Calculations on neutral rhodium on the scandium site (Rh_Sc) (next to 4 Al, 4 Rh and 6 Sc) in Sc₃Rh₂Al (space group P4/mmm, no. 123) (calculated in a cell of 24 atoms) with r²SCAN yield an avg. 1NN radial relaxation around the defect (+ outward, − inward) of -0.071 angstrom and a largest displacement of a host atom of 0.265 angstrom.
Calculations on a neutral vacancy on the gallium sublattice (V_Ga) (6-fold site) in MgZnGa₄O₈ (space group C2/m, no. 12) (calculated in a cell of 28 atoms) with r²SCAN yield an avg. 1NN radial relaxation around the defect (+ outward, − inward) of 0.194 angstrom and a largest displacement of a host atom of 0.335 angstrom.
Calculations on neutral zinc on the titanium site (Zn_Ti) (site 3 of 3) in Ti₅Ir₆Zn (space group C2/m, no. 12) (calculated in a cell of 24 atoms) with r²SCAN yield an avg. 1NN radial relaxation around the defect (+ outward, − inward) of -0.007 angstrom and a largest displacement of a host atom of 0.150 angstrom.
With r²SCAN, we obtain for a neutral vacancy on the sulfur sublattice (V_S) (site 3 of 4) in Hg₃Zn₄S₇ (space group I4̄m2, no. 119) (calculated in a cell of 28 atoms) an avg. 1NN radial relaxation around the defect (+ outward, − inward) of -0.176 angstrom and a largest displacement of a host atom of 1.486 angstrom.